Simulation summary

Si (silicon) in C2/m, neutral single vacancy (Vac$_{\mathrm{Si}}$) (site 2 of 3), 54-atom supercell
functional: HSE06
remark: doubtful: the moment doesn't fit the electron count, so bands are partly filled on this k-mesh
calculated HOMO-LUMO energy gap ΔE$_{HL}$: 0.000 eV
net magnetic moment of the simulation cell (spin only): 1 Bohr magnetons
maximum atom-resolved spin moment: 0.223 Bohr magnetons

MgBi4O8 in P-1, F substituting for O (next to 3 Bi), 6.25% F
functional: HSE06
calculated HOMO-LUMO energy gap ΔE$_{HL}$: 0.798 eV
net magnetic moment of the simulation cell (spin only): 0.999 Bohr magnetons
maximum atom-resolved spin moment: 0.192 Bohr magnetons